When Ga₄Sb₃As (P4̄3m) is calculated with a learned potential, on slabs that it relaxed and DFT didn't, the mean surface energy γ of the equilibrium morphology (slabs relaxed by ML force field, not by DFT) is 0.73 J/m², the area fraction of the dominant facet family in the Wulff shape (MLIP-relaxed slabs, no DFT relaxation) is 92 %, the Wulff shape flatness (MLIP-relaxed slabs, no DFT relaxation) is 1, the Wulff shape elongation (MLIP-relaxed slabs, no DFT relaxation) is 1 and the sphericity Ψ of the Wulff construction from slabs optimized with a machine-learned interatomic potential and not with DFT is 0.92.